Q: What does HSE06 hybrid DFT give for the Mo-W-Pt-Ni compound MoWPt4Ni3 (#8) (remark: doubtful: it includes the strain energy of another functional's geometry)?
A: The energy of mixing from W2Pt4Ni3 and Mo2Pt4Ni3 in the C2/m structure is -0.345 meV/atom.